Calculated properties

the gas-phase dissociation Ge(SiH3)⁻ → Ge⁻ + SiH3 by ωB97M-V//ωB97X-D3(BJ) (remark: not checked against measurements) -> energy change on dissociation at 0 K 2.77 eV
the gas-phase dissociation Sb(NH2)2⁺ → Sb(NH2)⁺ + NH2 by ωB97M-V//ωB97X-D3(BJ) (remark: not checked against measurements) -> energy change on dissociation at 0 K 3.49 eV
gas-phase dissociation SiMe2(tBu)⁺ → SiMe(tBu)⁺ + CH3 by ωB97M-V//ωB97X-D3(BJ) (remark: not checked against measurements) -> energy change on dissociation at 0 K 4.13 eV
the gas-phase dissociation RhOBr⁺ → RhBr + O⁺ by ωB97M-V//ωB97X-D3(BJ) (remark: not checked against measurements; a ground state's spin is unsure) -> energy change on dissociation at 0 K 7.46 eV
the gas-phase dissociation Zn(SiMe3)2⁻ → Zn(SiMe3) + SiMe3⁻ by ωB97M-V//ωB97X-D3(BJ) (remark: not checked against measurements) -> energy change on dissociation at 0 K 1.94 eV
gas-phase dissociation GaH2(OtBu)⁺ → GaH(OtBu) + H⁺ by ωB97M-V//ωB97X-D3(BJ) (remark: not checked against measurements) -> energy change on dissociation at 0 K 7.83 eV
gas-phase dissociation MoO2Cl(OiPr)⁻ → MoOCl(OiPr) + O⁻ by ωB97M-V//ωB97X-D3(BJ) (remark: not checked against measurements) -> energy change on dissociation at 0 K 6.61 eV
breakup of the free negative ion BH2I⁻ into BH2 and I⁻ fragments by ωB97M-V//ωB97X-D3(BJ) (remark: not checked against measurements) -> energy change on dissociation at 0 K 1.25 eV
gas-phase dissociation Ta(NtBu)(NH2)2⁻ → Ta(NH2)2 + NtBu⁻ by ωB97M-V//ωB97X-D3(BJ) (remark: not checked against measurements) -> energy change on dissociation at 0 K 6.13 eV
breakup of the free negative ion IrF3Cl⁻ into IrF2Cl and F⁻ fragments by ωB97M-V//ωB97X-D3(BJ) (remark: not checked against measurements) -> energy change on dissociation at 0 K 4.51 eV
the gas-phase dissociation MoO3⁻ → MoO2 + O⁻ by ωB97M-V//ωB97X-D3(BJ) (remark: not checked against measurements; unsure, as CCSD(T) disagrees) -> energy change on dissociation at 0 K 7.48 eV
gas-phase elimination of atomic fluorine from CF2Cl2⁺ yielding CFCl2⁺ by ωB97M-V//ωB97X-D3(BJ) (remark: not checked against measurements) -> energy change on dissociation at 0 K 1.44 eV
the gas-phase dissociation CuEt⁻ → Cu + C2H5⁻ by ωB97M-V//ωB97X-D3(BJ) (remark: not checked against measurements) -> energy change on dissociation at 0 K 2.74 eV
gas-phase dissociation Ir(EtCp)(CO)2⁻ → Ir(CO)2⁻ + EtCp by ωB97M-V//ωB97X-D3(BJ) (remark: not checked against measurements; far from the other functionals) -> energy change on dissociation at 0 K 2.47 eV
gas-phase dissociation Ag(dmae)⁺ → Ag⁺ + dmae, dmae: 2-dimethylaminoethoxo by ωB97M-V//ωB97X-D3(BJ) (remark: not checked against measurements) -> energy change on dissociation at 0 K 2.39 eV
O atom loss from gas-phase AlOCl2⁻ to give AlCl2⁻ by ωB97M-V//ωB97X-D3(BJ) (remark: not checked against measurements) -> energy change on dissociation at 0 K 5.77 eV
gas-phase dissociation SiCl3(dmp)⁻ → SiCl3 + dmp⁻, dmp: 3-dimethylaminopropyl by ωB97M-V//ωB97X-D3(BJ) (remark: not checked against measurements) -> energy change on dissociation at 0 K 4.28 eV
gas-phase dissociation InMe2(NEtMe)⁺ → InMe(NEtMe) + CH3⁺ by ωB97M-V//ωB97X-D3(BJ) (remark: not checked against measurements) -> energy change on dissociation at 0 K 5.62 eV
gas-phase elimination of atomic chlorine from OsO2Cl⁺ yielding OsO2⁺ by ωB97M-V//ωB97X-D3(BJ) (remark: not checked against measurements; spin-contaminated) -> energy change on dissociation at 0 K 4.09 eV
gas-phase dissociation AlH2(SMe)⁺ → AlH(SMe)⁺ + H by ωB97M-V//ωB97X-D3(BJ) (remark: not checked against measurements) -> energy change on dissociation at 0 K 1.41 eV
the gas-phase dissociation MoClBr4⁻ → MoClBr3⁻ + Br by ωB97M-V//ωB97X-D3(BJ) (remark: not checked against measurements; unsure, as CCSD(T) disagrees) -> energy change on dissociation at 0 K 2.38 eV
the gas-phase dissociation RuF2(NH2)⁺ → RuF2⁺ + NH2 by ωB97M-V//ωB97X-D3(BJ) (remark: not checked against measurements) -> energy change on dissociation at 0 K 3.48 eV
gas-phase dissociation HiPr-amd⁺ → (CH3)2CHNC(CH3)NH⁺ (rearranged) + iPr, parent molecule: N,N'-diisopropylacetamidine by ωB97M-V//ωB97X-D3(BJ) (remark: not checked against measurements) -> energy change on dissociation at 0 K 1.41 eV
gas-phase dissociation Ir(OMe)3⁺ → Ir(OMe)2⁺ + OCH3 by ωB97M-V//ωB97X-D3(BJ) (remark: not checked against measurements) -> energy change on dissociation at 0 K 2.35 eV